DFT-r2SCAN run on AuCaSb (0001) surface in P63mc, top layer half a plane of Ca, then Sb finished: work function Φ = 2.03 eV
r2SCAN+rVV10 run on Sn3SrSe4 (010) surface in Cmmm, top layer SrSnSe2, then Sn2Se2 finished: work function Φ = 2.85 eV
DFT-r2SCAN run on Hf8C4N (0001) surface in R-3m, top layer N, then 4 Hf finished: work function Φ = 4.65 eV
DFT-r2SCAN run on Sn2VNb3C2 (0001) surface in P3m1, top layer Sn, then Nb, C, Nb, Sn and Nb finished: work function Φ = 5.00 eV